DFT results

| Crystal | Space group | Method | Energy released on F2 uptake [eV per molecule] | Relative mass taken up as F2 in the first step [%] |
|---|---|---|---|---|
| Hf9Mo4Si | P63/mmc | DFT (r2SCAN) | 10.19 | 18.8 |
| Hf9Re4Fe | P63/mmc | DFT (r2SCAN) | 10.10 | 20.5 |
| MnFeCo2 | Fm-3m | DFT (r2SCAN) | 8.44 | 8.3 |